First-principles data

glassy AlN, one H2O molecule, lowest-energy site in one cell, centered 1.83 Å from the nearest atom of the pristine glass, shortest contact H–N 1.36 Å by PBE0-D3(BJ) on r2SCAN+rVV10 geometries (remark: not checked against measurements; a learned potential made the glass; bonds of the glass change; for the intact gas, which may also react with the glass) -> binding energy of the dissolved species in the host (free gas as zero, negative if bound) 2.75 eV
amorphous InGaZnO₄ with a low mass density of 4.75 g cm⁻³, O atom (bonded to 2 In and 1 Zn; 3.01 Å from the defect) at an O vacancy holding one H (charge +1; as H on metal; the missing O was bonded to 2 In and 1 Ga; nearest metals Ga at 1.9 Å, In at 2.1 Å, In at 2.5 Å, Ga at 3.3 Å and In at 3.7 Å) by LAK on r2SCAN geometries (remark: such values missed their lab check; a learned potential made the glass) -> ¹⁷O quadrupole coupling C_Q (eQV_zz/h) 4.85 MHz
(0001) face of ruthenium with 25% of its hcp hollows filled by oxygen in a 2×2 superstructure, C atom (bonded to 3 H and Hf) of intact adsorbed HfCp2Me2, 0.99 nm⁻² coverage by r2SCAN ΔSCF on r2SCAN+rVV10 geometries (remark: not checked against measurements; at best metastable, as a reacted form is lower) -> initial-state part of the C 1s shift (relative to C bonded to 3 H and Hf in gaseous HfCp2Me2, after adding the adsorbate-free surface's work function) 1.73 eV
antipolar orthorhombic Pbca Hf₀.₅Zr₀.₅O₂ with a titanium cation fraction of 6.25%, εxx = εyy = -1% referred to the polar phase's (001) plane, this phase's own lowest-energy orientation, one SQS realization, Hf₁₅Zr₁₅Ti₂O₆₄ by DFT-LDA (remark: not checked against measurements) -> energy difference from the polar Pca2_1 film, E − E_film(Pca2_1) -19.3 meV per formula unit
amorphous indium zinc oxide with an atomic In:Zn ratio of 1:3, O atom (bonded to 4 Zn at 1.96 to 2.18 Å), no defects, quench #4 by LAK on r2SCAN geometries (remark: such values missed their lab check; a learned potential made the glass) -> ¹⁷O quadrupole coupling C_Q (eQV_zz/h) 2.77 MHz
the gas-phase dissociative ionization e⁻ + AlMe2(OAc) → AlMe2⁺ + OAc + 2 e⁻ by r2SCAN-D4//ωB97X-D3(BJ) (remark: not checked against measurements) -> thermochemical reaction threshold ΔE(0 K) 11.87 eV
MeNH2 adsorbed on fluorinated monoclinic HfO2(-111), with 18.3 F per nm², coverage 0.76 per nm², intact by r2SCAN+rVV10 (remark: the surface is metastable, as it has a lower form; a bond of the surface opens) -> shortest N_ads–Hf_surf bond distance 2.36 Å, shortest hydrogen bond donated by the adsorbate's N-H group, H···F distance 1.99 Å, largest change in C-N bond length on adsorption 0.021 Å, largest change in C-H bond length on adsorption -0.010 Å, largest change in N-H bond length on adsorption 0.008 Å
the reaction AlH(CH3)2F* + TiF3* → Ti(CH3)F3* + AlH(CH3)F* on Al-terminated Al3Ti(110) by harmonic transition-state theory on optB88-vdW//rev-vdW-DF2 (remark: the same calculation in rev-vdW-DF2 missed its lab check on barriers) -> log₁₀(k1/s⁻¹), forward step, per site with θ = 1 for each adsorbed reactant, T = 200 °C 6.7, log₁₀(k1/s⁻¹), forward step, per site with θ = 1 for each adsorbed reactant, T = 300 °C 7.5, log₁₀(k1/s⁻¹), forward step, per site with θ = 1 for each adsorbed reactant, T = 400 °C 8.1, log10(k_rev/s⁻¹) at 300 °C, per site at unit coverages 4.2
adsorbate-free W(110), C atom (in C3H9Si; bonded to 3 H and Si, and to W of the surface; one of 2 alike) of reacted SiHMe3 (split into C3H9Si (on W) and H (on W)), 0.88 nm⁻² coverage by r2SCAN on r2SCAN+rVV10 geometries (remark: other products may be lower) -> Bader effective charge of carbon in the ground state -0.77 e, final-state partial charge on C from Bader analysis, including the charge of the core hole -1.41 e, extra electrons in the adsorbate's Bader volumes with the core hole relative to the ground state (overestimate of charge transfer) 0.58
4 ML WSe₂ with layer sequence (AbA)(BcB)(CaC)(AbA), stacking sequence read from the bottom up, capital letters denote anions by DFT-LDA (remark: not checked against measurements; the LDA lacks long-range dispersion) -> areal binding energy per interlayer interface 12.46 meV/Å²
clean (111) surface of palladium, in-plane supercell area: 0.79 nm2 by r2SCAN+rVV10 (remark: r2SCAN+rVV10's magnetism here may be an artefact) -> WF 5.26 eV
wurtzite Al₀.₇₅Sc₀.₂₅N with 8.33% Zn on the cation sublattice and 8.33% O on the anion sublattice, stress-free, Al₃₂Sc₁₂Zn₄N₄₄O₄ SQS supercell, one configuration, monodomain by r2SCAN meta-GGA (remark: the same calculation in r2SCAN+rVV10 missed its lab check) -> d33 piezoelectric coefficient 15.7 pm/V, d31 piezoelectric coefficient -5.8 pm/V, d15 piezoelectric coefficient -2.7 pm/V, d33,f with in-plane substrate clamping, along c 9.59 pm/V
rutile SnO2 in P42/mnm, Ir on Sn's site by HSE06 hybrid DFT -> zero-phonon line for hole capture in charge state 0 1.76 eV, dFC (hole capture, initial charge state 0) 0.65 eV, mean phonon energy of the q → q + 1 hole-capture transition with q = 0 80 meV, lower bound to the Huang-Rhys S factor for hole capture at a centre in charge state 0 8.1, classical barrier ΔEb for non-radiative hole capture in the 0 charge state 0.48 eV, free-to-bound emission peak (radiative hole capture, initial q = 0) 1.11 eV
clean TiO₂ anatase (101), ordered monolayer of the carboxylic acid C5H10O2 (R-COOH → RCOO* + H*, R = butyl, H* on a surface anion) by BEEF-vdW on rev-vdW-DF2 geometries (remark: not checked against measurements; a small difference, which magnifies errors) -> ΔE per added molecule (2.58 → 3.45 molecules/nm², ΔE < 0 favorable) -1.0 eV
clean (0001) face of Al₂O₃ in the alpha phase, C atom (in C6H16NSi; bonded to H, 2 C and N; one of 2 alike) of reacted SiH3(NiPr2) (split into C6H16NSi (on Al and O) and H (on Al)), 0.73 nm⁻² coverage by HSE06 ΔSCF on r2SCAN+rVV10 geometries (remark: its lab check passed, but had no case like this; other products may be lower) -> C 1s XPS binding energy referred to the vacuum level of the surface before adsorption and calibrated to a single measured peak 291.41 eV
near-interfacial V_O in an amorphous Al₂O₃/In₃GaZn₂O₈ bilayer, both layers amorphous, a-In₃GaZn₂O₈ side, 0.1 Å from interface 1, local coordination 1 Al + 1 Ga + 1 In by HSE06 hybrid DFT (remark: one site in one model; one charge is only metastable; the glass itself may hold the carrier; a lower structure may be missing; this method missed its lab check; includes rebonding) -> total mass-weighted displacement, +2/0 19.4 amu^½ Å
surface reaction SiHN(CH₃)₂(ads) → SiN(CH₃)₂(ads) + H(ads) on C49-TiSi₂(021) with Si termination (lattice parameters a < c < b) by r2SCAN+rVV10//rev-vdW-DF2 (remark: not checked against measurements) -> surface reaction energy ΔE, each adsorbate in its own cell -0.38 eV
a parallel bilayer of HfS2 on H-MoTe2 in AbA AbC stacking, sites lettered from the bottom, anions in capitals, strained to a common lattice by HSE06-D3(BJ) on r2SCAN+rVV10 geometries (remark: not checked against measurements; sensitive to the layer spacing, which this method didn't relax) -> energy measured from the AbA BcA registry 134.40 meV per unit cell
face-centred cubic Cu(111) / S / face-centred cubic Cu(111) stack with S at 3 × 10¹⁴ cm⁻², stack order from bottom to top, close-packed directions parallel, twin-related electrodes by RPBE (remark: the same calculation in r2SCAN missed its lab check; an idealized interface) -> W_sep (weakest cleavage plane) 1.65 J m-2
cleavage of the Si–Si bond in the Si cluster model SiH₂(SiH₃)-SiH₃ by aqueous OH⁻, with 3 extra explicit water molecules and 1 M etchant, via an associative route by ωB97M-V/SMD//B3LYP-D4 (remark: this method missed its lab check) -> Gibbs free energy barrier at 25 °C (largest rise from the reactants or any preceding minimum) 54.0 kJ mol⁻¹, per-bond log10 TST rate (rate in s⁻¹) for 1 M etchant at T = 25 °C 3.3, log10 k_Eyring (second order, per bond, k in L mol⁻¹ s⁻¹, dilute limit, 25 °C) 3.3
orthorhombic BaGe in Cmcm, no. 63, after r2SCAN structural relaxation, unit cell with c < a < b by PBEsol + Boltzmann transport with a constant relaxation time (remark: the same calculation in r2SCAN missed its lab check on Hall coefficients for a constant mean free path; the mean Hall coefficient's sign depends on the scattering that is assumed; so anisotropic that a polycrystal's value can lie far from the mean) -> ordinary RH at 295 K (H ∥ a, low-field limit, negative if electron-like) -22.7 ×10⁻¹⁰ m³/C, ordinary Hall coefficient for B ∥ b and ωcτ ≪ 1 at 295 K (RH < 0 for electrons) 7.27 ×10⁻¹⁰ m³/C, low-field ordinary Hall coefficient RH at 295 K for B ∥ c -15.6 ×10⁻¹⁰ m³/C, ordinary RH at 295 K (low-field limit, directional average, negative if electron-like) -10.3 ×10⁻¹⁰ m³/C
aqueous-phase conversion of [Au(H₂O)₂]⁺ to [Au(OH)(H₂O)] with release of H⁺ by PBE0-D3(BJ)/SMD//B3LYP-D4 with no outer waters and a literature proton hydration energy (remark: the same calculation in ωB97M-V/SMD missed its lab check; the method's mean absolute error on like measurements is 4.1 log units) -> dissociation constant (pKa, 25 °C) 2.6
amorphous mixed oxide of indium, gallium and zinc in the atomic proportions 1:3:2, Ga atom (bonded to 4 O; 3.09 Å from the defect) at interstitial H (charge -1; as H on metal; nearest metals Zn at 1.6 Å, In at 2.1 Å, Ga at 2.4 Å, Ga at 3.1 Å and Ga at 3.2 Å) by LAK on r2SCAN geometries (remark: such values missed their lab check; a learned potential made the glass; usually not the lowest form at this charge; includes a lasting rearrangement of the glass) -> ⁷¹Ga quadrupole coupling constant (C_Q) 12.5 MHz
gas-phase ligand-exchange reaction MoBr₄ + AlCl₃ → MoBr₃Cl + AlBrCl₂ by collision-limit rate theory on ωB97M-V//ωB97X-D3(BJ) (remark: not checked against measurements; no saddle was found, and the real rate may be far lower) -> log10 of an upper limit on the rate constant (cm³ molecule⁻¹ s⁻¹) at 100 °C in the high-pressure limit -9.9, log10 of an upper limit on the rate constant (cm³ molecule⁻¹ s⁻¹) at 200 °C in the high-pressure limit -9.8, log10 of an upper limit on the rate constant (cm³ molecule⁻¹ s⁻¹) at 300 °C in the high-pressure limit -9.7, log10 of an upper limit on the rate constant (cm³ molecule⁻¹ s⁻¹) at 400 °C in the high-pressure limit -9.6